TaO(PO4) (Pnma) | r2SCAN with independent particles and HSE06's gap, at long wavelengths | long-wavelength birefringence in the independent-particle approximation: 0.051 | static refractive index in the independent-particle approximation: 1.79
BaMo3O10 (barium molybdenum oxide) (P2_1/c) | r2SCAN+U | K_0: 51 GPa
Zr2Te3 (zirconium telluride) (C2/m) | DFT-r2SCAN | shear elastic modulus: 33 GPa | E: 81 GPa
Sc3AsTe3 (P21/m) | Boltzmann equation in r2SCAN (remark: without scattering by electrons) | κ_L,max/κ_L,min at 300 K (r2SCAN, BTE): 2.00 | lattice thermal conductivity along the least conductive direction at 300 K (BTE, r2SCAN): 2.81 W/(m K) | average κ_L (r2SCAN, 300 K): 3.88 W/(m K)
Ag2In2SiSe6 (Cc) | r2SCAN+rVV10 | r2SCAN-BTE κ_l ∥ a at 300 K: 0.62 W/(m K) | κ_ph(300 K) parallel to b from the Peierls–Boltzmann equation at the r²SCAN level: 0.49 W/(m K) | c-axis lattice thermal conductivity at 300 K from the Boltzmann transport equation with r2SCAN: 0.69 W/(m K) | phonon mean free path at 50% cumulative lattice thermal conductivity at 300 K (BTE, r2SCAN): 59.5 nm | average lattice thermal conductivity κ_L at 300 K without isotope scattering (Boltzmann transport equation, r2SCAN): 0.60 W/(m K) | four-phonon contribution to the total scattering rate of heat-carrying phonons at 300 K (BTE, r2SCAN): 20.9 %
Sm-type Y (R-3m) | rev-vdW-DF2 | formation enthalpy: 0.00 eV/atom
Fe3Si (iron silicide) (P4/mmm), (111) face | DFT-r2SCAN | workfunction: 3.96 eV
Nd2MgSnO6 (P21/c) | Boltzmann equation in the hybrid HSE06 | κ_C/(κ_P + κ_C) at 300 K (phonon BTE, HSE06): 7.98 % | max-to-min anisotropy ratio of the phonon thermal conductivity at 300 K from HSE06 BTE calculations: 1.16 | phonon thermal conductivity κ_ph at 300 K in the direction of poorest heat conduction, calculated with HSE06: 4.41 W/(m K) | mean relative phonon linewidth at 300 K (BTE, HSE06): 2.43 % | orientationally averaged κ_ph at T = 300 K from the BTE with HSE06 force constants: 4.77 W/(m K)
Li2Tl2GeTe4 (Ibam) | r2SCAN+rVV10 | formation enthalpy: -0.53 eV/atom
CsScTe2 (cesium scandium telluride) (R-3m) | DFT-r2SCAN | lattice contribution to the thermal conductivity at 300 K, maximized over direction (Boltzmann equation, r2SCAN functional): 2.11 W/(m K)
Sc2UO6 (scandium uranium oxide) (P321), temperature: 300 | DFT-r2SCAN | lattice contribution to the thermal conductivity at 300 K, maximized over direction (Boltzmann equation, r2SCAN functional): 3.85 W/(m K) | average lattice thermal conductivity κ_L at 300 K without isotope scattering (Boltzmann transport equation, r2SCAN): 3.67 W/(m K) | four-phonon contribution to the total scattering rate of heat-carrying phonons at 300 K (BTE, r2SCAN): 2.9 % | phonon mean free path at 50% cumulative lattice thermal conductivity at 300 K (BTE, r2SCAN): 31.8 nm | r2SCAN-BTE κ_l ∥ a at 300 K: 3.57 W/(m K) | κ_ph(300 K) parallel to b from the Peierls–Boltzmann equation at the r²SCAN level: 3.57 W/(m K)
Cu3ScSe3 (copper scandium selenide) (R-3) | DFT-HSE06 | ε_inf: 9.38 | frequency of the softest optical mode at the Brillouin-zone center: 59 cm-1 | highest Γ-point phonon frequency including LO–TO splitting: 273 cm-1
intermetallic SrCdBi2(101) (I4/mmm) | r2SCAN+rVV10 | surface formation energy: 0.66 J m⁻²
Pr3Pd4Ge4 (Immm) | DFT-r2SCAN | K_0: 105 GPa
SmI3·9H2O (Pmmn) | HSE06+D3 (remark: 4f levels left out) | calculated band gap: 5.37 eV
Zr8O3N2 (R-3m) | Meep, on r2SCAN | extinction ratio of the wire-grid polariser at a wavelength of 365 nm: 22.3 dB | WGP transmittance at 365 nm: 65 %